{"compound": "PdHf4", "space_group": "I4/mmm, tetragonal", "system": "temperature: 1200", "method": "PET-MAD, by classical dynamics", "mean linear thermal expansion from 300 K to 1200 K in dynamics under a universal potential [10⁻⁶/K]": 8.7}